{"compound": "amorphous InGaZnO4", "system": "O atom (bonded to 1 In, 1 Ga and 2 Zn; 3.98 Å from the defect) at interstitial H (charge -1; as H on metal; nearest metals Zn at 1.7 Å, Zn at 1.7 Å, Ga at 2.2 Å, In at 2.8 Å and In at 3.0 Å)", "method": "r2SCAN", "remark": "such values missed their lab check; a learned potential made the glass; usually not the lowest form at this charge", "¹⁷O quadrupolar coupling constant C_Q [MHz]": 3.33, "asymmetry η_Q of the quadrupole coupling tensor": 0.21}